Calculated properties

alpha-Al2O3, vacancy–Ge defect pair (Vac(Al)–Ge(Al)), charge +1, spin 3/2, about C3 symmetry by PBEsol on HSE06 geometries (remark: a state with opposed spins is lower; the ground state is unsure) → N↑ − N↓ summed over all Al atoms -0.01 electrons, N↑ − N↓ summed over all Ge atoms 0.00 electrons, N↑ − N↓ summed over all O atoms 3.02 electrons